First-principles data

PET-OMat-S (machine-learned potential) predicts that Mg2AuGaSe4 (I-42m) has a shear modulus (Hill average) of 17.87 GPa, a Young's modulus (Hill average) of 47.89 GPa, an elastic constant C11 of 66.68 GPa, an elastic constant C12 of 45.64 GPa, an elastic constant C13 of 40.45 GPa and an elastic constant C33 of 63.90 GPa.
r²SCAN predicts that full-Heusler MgPd2Sb has a density of states within about 0.2 eV of the Fermi level of 0.299 states/eV per atom and a mean Fermi velocity of 8.610 10⁵ m/s.
LDA gives a (100)-oriented surface of NiAl2 (I4/mmm) (4.0 Å thick film) a density of states within about 0.2 eV of the Fermi level of 0.620 states/eV per atom.
PET-OMat-S (machine-learned potential) gives Sr2SnP2 (Cmc21) a highest zone-centre vibration of the computed cell of 285.2 cm⁻¹.
MS-PBEl predicts that Ca2PtPdSn4 (Amm2) has a density of states within about 0.4 eV of the Fermi level of 0.332 states/eV per atom.
rev-vdW-DF2 gives a neutral S vacancy (site 4 of 4) in CdHgZnS3 (P1) (24-atom cell) a mean outward shift of the defect site's first shell of neighbours of -0.155 Å and a largest shift of a host atom of 1.073 Å.
r²SCAN predicts that S_F (next to 1 Al) in weberite (Na2MgAlF7) (site fraction 1/28) has a substitution energy of 6.01 eV.
r²SCAN gives Sc2Al3Ge2 (C2/m) a volume of 17.6 Å³ per atom.
GGA-PBEsol predicts that TiNbC2 (P4/mmm) has an energy of formation of -0.81 eV per atom.
rev-vdW-DF2 gives neutral v_Pd (11-fold site) in ScPd5S (P4/mmm) (vs. pure elements, 28 atoms/cell) (remark: doubtful: it includes the strain energy of another functional's geometry) a defect formation energy of 0.98 eV.
PET-OMAD-S (machine-learned potential) gives a (100)-oriented surface of Rb2PdSSe (Imm2) (3.7 Å thick film) a surface energy of 0.58 J/m².
r²SCAN gives a (100)-oriented surface of Pd5Au2Sb (I4/mmm) (6.1 Å thick film) a surface energy of 1.32 J/m².
r2SCAN+SOC gives Sn_Ga in Sc3GaO (P63/mmc) (site fraction 1/6) a density of states within about 0.4 eV of the Fermi level of 0.778 states/eV per atom.
r2SCAN+SOC gives a (100)-oriented surface of LaCN2F (Cmcm) (5.8 Å thick film) an ionization potential of 4.92 eV.
vdW-DF3-opt1 gives La_Ba in BaPtBi3 (P1) (site fraction 1/6) a density of states within about 0.4 eV of the Fermi level of 0.506 states/eV per atom.
GGA-PBEsol predicts that Au substituting for Ag (site 4 of 5) in Ag5Al7 (Pm) (1 in 10) has a density of states within about 0.4 eV of the Fermi level of 0.315 states/eV per atom.